Computed values

Within PBEsol, BeMg<sub>2</sub>Zn<sub>2</sub>Te<sub>5</sub> [R3m, No. 160] ([1-100] axis strained uniaxially by +1.2%) (remark: without LO-TO splitting) is found to have a highest Γ-point phonon frequency of 469 1/cm.
TaNbPt<sub>4</sub>Al<sub>6</sub> [I4/mmm, No. 139] was studied in PBEsol, where its near-Fermi-level density of states (DOS, window half-width ≈ 0.4 eV) equals 0.348 states/eV per atom, its G<sub>Hill</sub> equals 55.73 GPa, its VRH Young's modulus equals 150.5 GPa, its C11 equals 224.0 GPa, its C12 equals 150.1 GPa and its C13 equals 150.6 GPa.
Within r2SCAN, Sc<sub>2</sub>PdAu [Fm-3m, No. 225] is found to have a near-Fermi-level density of states (DOS, window half-width ≈ 0.2 eV) of 0.681 states/eV per atom and a Fermi velocity averaged over the Fermi surface of 5.796 10⁵ m/s.
ZrPtPd<sub>2</sub> [P4/mmm, No. 123] was studied in PBEsol (remark: without LO-TO splitting), where its highest Γ-point phonon frequency equals 198 1/cm.
Within optB86b-vdW, BiAlTe<sub>3</sub> [P2<sub>1</sub>/m, No. 11] (same cell size and shape as BiSbTe<sub>3</sub>) is found to have a computed minimum direct band gap of 0.532 eV.
Within HSE06, MoPt<sub>3</sub>Al<sub>2</sub> [P4/mmm, No. 123] is found to have a near-Fermi-level density of states (DOS, window half-width ≈ 0.2 eV) of 0.365 states/eV per atom, a G<sub>Hill</sub> of 97.29 GPa, a VRH Young's modulus of 257.0 GPa, a C11 of 440.4 GPa, a C12 of 82.36 GPa and a C13 of 193.7 GPa.
Sc2Ni2Ge [Immm] (+1% biaxial strain in the (010) plane) was studied in r2SCAN+rVV10, where its near-Fermi-level density of states (DOS, window half-width ≈ 0.2 eV) equals 0.668 states/eV per atom, its E(ε) − E(0) equals 2.209 meV atom⁻¹ and its avg. in-plane stress (+ = tension) equals 2.266 GPa.
Within r2SCAN, fluorite-type cobalt disilicide (biaxially strained by +1% in the (111) plane) is found to have a lattice parameter along the a axis of 5.338 angstrom, a mass per unit volume of 5.027 g/cm³, an average distance from each atom to its closest neighbor of 2.300 angstrom, a shortest bond length from Co to its first coordination sphere of 2.300 angstrom, a longest Co–neighbour distance in the first coordination sphere of 2.315 angstrom and an out-of-plane strain ε<sub>⊥</sub> for the (111) orientation of -0.690 %. In experiments on unstrained CoSi2 (CaF2 type (C1), Fm-3m), a = 5.367 Å (X-ray diffraction). In experiments on unstrained CoSi2 (cubic, Fm-3m), the density is 4.9 g/cm³ (298 K).